Calculated properties

reaction NiCp2* → Ni(Cp)* + (Cp)* on Ni/Si-terminated NiSi(111) precovered with 5.2 Cl per nm², 1.54 nm² cell
functional: rev-vdW-DF2
remark: the layer rearranges into a higher form than its reference, and a lower one may exist; the search may have missed a lower arrangement of the layer; DFT didn't follow the whole path
Ni-C bond length in the transition state (breaking bond): 2.20 Å
ν‡ (magnitude of the imaginary frequency, fixed slab): 85 cm^-1
q_Bader(ads) at the TS: -0.54 e
ZPE difference between transition state and initial state: -0.08 eV

reaction Ni(CH2CHCH2)2* + H* → Ni(CH2CHCH2)* + CH3CHCH2* on Ni-terminated δ-Ni2Si(100) (axes b < a < c) precovered with 7.6 H per nm², 1.05 nm² cell
functional: rev-vdW-DF2
remark: the layer rearranges into a higher form than its reference, and a lower one may exist
Ni-C bond length in the transition state (breaking bond): 2.10 Å
forming C-H bond distance at the TS: 1.52 Å
ν‡ (magnitude of the imaginary frequency, fixed slab): 760 cm^-1
q_Bader(ads) at the TS: -0.29 e
ZPE difference between transition state and initial state: -0.07 eV